Q: What does rVV10 give for Zr3Se2Te4 [#164] (-2.25% isotropic strain within the (0001) plane)?
A: The mean density of states in a window of roughly ±0.2 eV centred on E_F is 0.319 states/eV per atom and the average in-plane stress (tensile positive) is -1.889 GPa.

Task: estimate the RPA@r2SCAN result for ZrTa2SiC4 [#160].
Answer: heat of formation -0.40 eV atom⁻¹

Q: What does rev-vdW-DF2 give for Sn2HfF8 [#12]?
A: The hole effective mass (harmonic mean over directions) is 1.134 m_e.

Q: What does r2SCANh give for SeO2 [#1]?
A: The calculated band gap E_g is 4.51 eV.